DFT results

DyIrAl in #62, (101) surface, slab: large; RPBE; CO adsorption energy (RPBE) -1.75 eV
SrPd5Sb3 in #63, (010) surface; RPBE; CO adsorption energy (RPBE) -1.05 eV
Bi3Se4 in R-3m, (0001) surface; RPBE; CO adsorption energy (RPBE) -0.01 eV; COOH adsorption energy (RPBE) 0.22 eV; E_ads(CO) − E_ads(COOH) (RPBE) -0.23 eV
Ca3Ni3Cu in #63, (100) surface, slab: large; RPBE; CO adsorption energy (RPBE) -2.119 eV
Cu23Ag17 in #1, (001) surface; RPBE (remark: relaxed again to a volume 8% larger than its try's); CO adsorption energy (RPBE) -0.55 eV; COOH adsorption energy (RPBE) 0.03 eV; E_ads(CO) − E_ads(COOH) (RPBE) -0.58 eV
HfTi3 in P63/mmc, (20-21) surface; RPBE; CO adsorption energy (RPBE) -3.338 eV
Ta2Be3 in #63; RPBE (remark: −2.94 eV and −2.39 eV on other faces); CO adsorption energy (RPBE) -2.08 eV
CuV2Te4 in #6, (10-1) surface; RPBE; CO adsorption energy (RPBE) -0.888 eV